Calculated properties

Crystal; Symmetry; Case; Functional; Remark; Specific surface energy [J/m2]
hexagonal calcium nitride chloride (Ca2NCl); P6_3/mmc; (11-20) facet, t_film = 7.2 Å; r²SCAN; -; 0.99
(110) cubic InPdPtY surface; F-43m; t_film = 9.5 Å; HSEsol; doubtful: it includes the strain energy of another functional's geometry; 1.18
RhCo; I41/amd; (100) surface, 7.2 Å film; LDA; doubtful: it includes the strain energy of another functional's geometry; 3.28
(111) cubic Ir3Mn surface; Pm-3m; t_film = 8.7 Å; PBEsol; -; 2.69
(10-10) hexagonal Cu3Zr surface; P6_3/mmc; t_film = 9.7 Å; PET-MAD-S 1.6 (machine-learned potential); -; 1.69
(11-20) rhombohedral Mo3Ta4 surface; R3m; t_film = 6.8 Å; HSE06; doubtful: it includes the strain energy of another functional's geometry; 2.97
SrNiSi3; I4mm; (100) surface, 12.4 Å film; LDA; doubtful: it includes the strain energy of another functional's geometry; 1.14
orthorhombic dicalcium cuprate (Ca2CuO3); Immm; (100) facet, t_film = 8.1 Å; HSEsol; doubtful: it includes the strain energy of another functional's geometry; 1.66
(100) tetragonal Cs2TeCl4Br2 surface; I4/mmm; t_film = 11.3 Å; PBEsol+D3(BJ); doubtful: it includes the strain energy of another functional's geometry; 0.22
(110) cubic GaCuRhTa surface; F-43m; t_film = 10.8 Å; WC; doubtful: it includes the strain energy of another functional's geometry; 2.00
(001) orthorhombic FeV11 surface; Immm; t_film = 6.2 Å; SevenNet-l3i5 (machine-learned potential); -; 2.49
(100) tetragonal Al2Ag2La surface; P4/nmm; t_film = 11.0 Å; r²SCAN+D3(BJ)-ATM; -; 1.35
(11-20) hexagonal Ti4SiC2As surface; P-6m2; t_film = 4.6 Å; r²SCAN; -; 2.26
(11-20) rhombohedral Cd4NaP3 surface; R-3m; t_film = 6.5 Å; r²SCAN; -; 0.67
(10-10) trigonal Al2Ir3Mn surface; P-3m1; t_film = 3.7 Å; r²SCAN+SOC; doubtful: it includes the strain energy of another functional's geometry; 2.68
HfZr2N; R-3m; (11-20) surface, 9.6 Å film; PET-OMat-S (machine-learned potential); -; 1.76
(100) tetragonal GaAg2SrGe surface; I4mm; t_film = 9.0 Å; r²SCAN; doubtful: it includes the strain energy of another functional's geometry; 0.92
SrCaSi; F-43m; (110) surface, 10.4 Å film; PBEsol; -; 0.66
Y3AlSe2; Immm; (001) surface, 19.0 Å film; PET-MAD-S 1.6 (machine-learned potential); -; 1.02
(100) tetragonal Sn4Cu surface; P4/nbm; t_film = 12.6 Å; PBEsol+D3(BJ); doubtful: it includes the strain energy of another functional's geometry; 1.13
(100) monoclinic GaZnAg3Mg surface; P2_1/m; t_film = 7.4 Å; PET-OMat-S (machine-learned potential); -; 0.75
Fe3Co2Ni3; P4mm; (110) surface, 8.6 Å film; PBEsol; -; 2.73
(110) triclinic NaBH3 surface; P-1; t_film = 11.2 Å; r²SCAN+D3(BJ); -; 0.30
(010) monoclinic Ni2Co surface; C2/c; t_film = 11.0 Å; HSE06; doubtful: it includes the strain energy of another functional's geometry; 1.71
(010) monoclinic LaHS2 surface; P2_1/m; t_film = 13.2 Å; optB88-vdW; -; 0.68
(11-20) trigonal SnAuNiSb surface; P3m1; t_film = 8.2 Å; LDA; doubtful: it includes the strain energy of another functional's geometry; 1.18
(11-20) hexagonal AlMn4C2As surface; P-6m2; t_film = 7.3 Å; HSE06; doubtful: it includes the strain energy of another functional's geometry; 1.41
(100) orthorhombic Sc2Se surface; Pnma; t_film = 14.4 Å; HSE06; doubtful: it includes the strain energy of another functional's geometry; 0.86
(100) tetragonal ZnNi4 surface; I4/m; t_film = 8.3 Å; optPBE-vdW; doubtful: it includes the strain energy of another functional's geometry; 2.16
hexagonal dihafnium sulfide (Hf2S); P6_3/mmc; (10-11) facet, t_film = 11.2 Å; PET-OMat-S (machine-learned potential); -; 1.63
(100) tetragonal NiPdPtCo surface; I-4m2; t_film = 7.5 Å; r²SCAN; -; 1.85
(110) tetragonal InLaMgSr surface; P4mm; t_film = 13.9 Å; r²SCAN; -; 0.66